We ran PBEsol on the (101) surface of RuNiSi4 in P4/mmm (9.5 Å film) and found that its WF is 5.03 eV.
When the (10-10) surface of WN in P63mc (7.5 Å film) is calculated with PBE, the WF is 4.39 eV. Experiment gives WN (phase not stated) a work function of 5 eV (capacitor top electrode material).
We ran PBE on the (0001) surface of FeCo2 in P-3m1 (12.3 Å film) and found that its WF is 4.98 eV.
We ran PBEsol on a (100) slab of FeGe₄Mn in I422 (8.8 Å film) and found that its WF is 4.62 eV.